Simulation summary

| Compound | Case | Method | Remark | Result |
|---|---|---|---|---|
| Si–O bond cleavage in Si(OH)2F-OSiH3 (SiO2 cluster model) by HF with HCl in aqueous solution | reactants plus 3 explicit H2O, preformed etchant complex conc. 1 M, associative mechanism | ωB97M-V/SMD//B3LYP-D4 | this method missed its lab check | largest free energy barrier at 25 °C measured from the reactants or any preceding minimum 44.6 kJ mol⁻¹; log10(k_Eyring/s⁻¹) per bond at 25 °C with 1 mol/L pre-associated etchant 5.0 |
| clean monoclinic ZrO2(-111) slab | surface Zr atom (bonded to 6 O, and to O of the adsorbate; 0.8 Å below the adsorbate-free surface's top heavy atom; one of 2 alike) beside reacted H2O2 (split into HO2 (on Zr) and H (on O)), coverage 0.75 × 10¹⁴ cm⁻² | r2SCAN ΔSCF on r2SCAN+rVV10 geometries | its lab check passed, but had no case like this; other products may be lower; less sure for a transition metal in a compound | ΔEB(Zr 3d5/2) relative to the substrate line -0.06 eV; initial-state contribution to the Zr 3d5/2 core-level shift relative to the substrate peak -0.19 eV; screening component of the substrate-referenced zirconium 3d5/2 binding-energy shift 0.13 eV |
| step from cyclo[C(C(CH)(CH3))CHCHC(CH2)CHCH]* and O* (initial state) to cyclo[C(C(C)(CH3))CHCHC(CH2)CHCH]* and OH* (final state) on the Ru(0001) facet | - | optB88-vdW//rev-vdW-DF2 | the same calculation in rev-vdW-DF2 missed its lab check | Ea relative to separately adsorbed reactants 1.42 eV |
| silylation channel of the gas-phase MoO2Br2 + SiHCl3 reaction leading to MoO2(SiCl3)Br + HBr | - | PBE0-D3(BJ)//ωB97X-D3(BJ) | not checked against measurements | H(TS) − H(separated reactants) at 298 K on the singlet (S = 0) surface 155.0 kJ mol⁻¹ |
| In-Ga-Zn oxide (amorphous, 2:2:1 metal atomic ratio) | O atom (bonded to 2 In and 1 Zn at 1.93 to 2.06 Å), pristine, quenched model 6 | DFT (r2SCAN) | such values missed their lab check; a learned potential made the glass; the sign means little, as η is near 1 | ¹⁷O NMR quadrupolar coupling parameter C_Q -4.35 MHz; electric field gradient asymmetry parameter 0.99 |
| pristine Cu(111) | band of the symmetric C-H stretch of CH3 bonded to C (one mode per cell) at the reacting site after the step EtSH → SEt* + H* (EtSH dissociates at a bond to H), A_cell = 0.9 nm² | DFT-PBEsol | such values missed their lab check in r2SCAN+rVV10; the product may have lower forms | band position (harmonic approximation) 2912 cm^-1 |
| Al_Ti substitutional defect at the coherent heterointerface of C54 TiSi2(001) and α-quartz SiO2(0001) (O-terminated) | solute density one per 0.59 nm², 1:1 coincidence cell, 0.1° rotation, SiO2 strained by -2.9% and -3.4%, cell setting with a shortest and c longest | RPBE | the same calculation in r2SCAN missed its lab check; an idealized interface, with no sites tried inside the SiO2; the fracture surfaces are metastable; the conductor would break within itself first; the bare oxygen-rich face may have a lower form | Rice-Wang change in work of separation per solute atom, solute on the TiSi2 fracture surface (negative if embrittling) -0.32 eV |
| α-cristobalite SiO2(101) with 4.9 Q³ silanols/nm² | surface O atom (bonded to Si, and to Hf of the adsorbate; 0.4 Å below the adsorbate-free surface's top heavy atom) beside the adsorbed product of the step Hf-O-H* + GaMe3 → Hf-O-GaMe2* + CH4 (earlier: HfCl4 binds at O-H and loses Cl as HCl, then H2O replaces the grafted group's Cl with OH, releasing HCl (three times)), coverage 0.61 × 10¹⁴ cm⁻² | PBEsol ΔSCF on r2SCAN+rVV10 geometries | its lab check passed, but had no case like this; the product may have lower forms | BE(O 1s) relative to E_vac of the surface prior to adsorption (single-line experimental calibration) 537.20 eV; ΔEB(O 1s) relative to the substrate line -0.74 eV |
| perovskite-type ScRh3B | relaxed using the r2SCAN functional | DFT-PBEsol | - | average carrier speed at the Fermi level 3.37 ×10⁵ m/s |
| otherwise bare Si(001)-(2×1) with one Ge atom immediately beneath the site | reaction BH2* → BH* + H* (decomposition of an adsorbed fragment; the group's H moves to a surface Si atom that is three or more bonds from its site, and its B atom bonds to a surface Si atom that is two bonds from its site) at the two atoms of one dimer (Si-BH2 and Si-H), lateral cell area of 2.36 nm² | HSE06-D3(BJ)//r2SCAN+rVV10 | not checked against measurements; the path was followed in a higher electronic state; the surface rearranged as it relaxed | reaction energy (negative = exothermic) -0.46 eV |
| amorphous Si3N4 with 4.3×10¹⁴ cm⁻² NH2 and 4.3×10¹⁴ cm⁻² NH | tris(dimethylamino)(methyl)silane adsorbed, 1.16 nm² slab cell, gas phase at 10 Pa | transition-state theory on HSE06-D3(BJ)//r2SCAN+rVV10 | not checked against measurements; one patch of a glass that a learned potential made; the slab has a lower form | log₁₀ of the equilibrium fractional surface coverage of the undissociated molecule at 250 °C, reactions excluded -6.8 |
| amorphous Ga-Zn mixed oxide with a molar Ga-to-Zn ratio of 2:1 | Zn atom (bonded to 3 O; to 4 O without the defect; 2.25 Å from the defect) at an O vacancy (charge 0; the missing O was bonded to 2 Ga and 1 Zn; nearest metals Ga at 1.5 Å, Ga at 1.7 Å, Zn at 2.2 Å, Ga at 3.2 Å and Ga at 3.3 Å) | DFT (r2SCAN) | such values missed their lab check; a learned potential made the glass | ⁶⁷Zn quadrupolar coupling constant C_Q 45.4 MHz; electric field gradient asymmetry parameter 0.07 |
| bixbyite In2O3 | pair made of N on the O site and Al on the In site, most stable configuration of each charge state | hybrid DFT (HSE06) | the supercell may bias an open shell's anisotropy; a charge isn't stable at this strain; not checked against measurements | defect level E(+2/+1) − Ev, hydrostatic strain with ΔV/V₀ = +1.5% 2.011 eV; thermodynamic transition level +2/+1 above the valence band edge for +2% biaxial strain on (001), in the most stable defect orientation 2.050 eV |
| amorphous InGaZnO4 generated with a cooling rate of 270 K/ps | O atom (bonded to 1 In, 1 Ga and 2 Zn; 3.67 Å from the defect) at interstitial H (charge +1; as a hydroxyl; nearest metals Zn at 2.4 Å, In at 2.6 Å, Ga at 2.6 Å, In at 2.8 Å and In at 2.9 Å) | HSE06 on r2SCAN geometries | such values missed their lab check; a learned potential made the glass | ¹⁷O NMR quadrupolar coupling parameter C_Q -2.32 MHz |
| gaseous GaCl3(NH3)⁻ | doublet, in loosely held pieces, anion of: amminetrichlorogallium | ωB97X-D3(BJ) | - | Ga-Cl distance (min.) 2.252 Å; Ga–N distance 3.874 Å |
| cell of 16 MgO formula units in the NaCl structure with 1 Be substituting for Mg | (001)-oriented film under 0% biaxial strain, space group R3m, pseudocubic axes with a ≤ b, single domain, 0 K, constant strain | DFT (LDA) | the same calculation in r2SCAN+rVV10 missed its lab check; r2SCAN+rVV10 misses the rise in permittivity seen in real (Be,Mg)O films | minimum principal static relative permittivity 9.68; middle eigenvalue of ε_static 9.68; largest principal component of the total (electronic + ionic) static dielectric tensor 10.5 |